PBE0-D3(BJ) gives gaseous CrI3 a Cr-I internuclear separation (center-ligand) of 2.485 Å, an intrinsic atomic orbital charge on the central Cr of 0.93 e and a net Bader charge on the Cr center of 1.18 e.

ωB97X-D3(BJ) predicts that gaseous CrI⁺ (quintet, cation of: chromium monoiodide) has a R_Cr–I of 2.462 Å.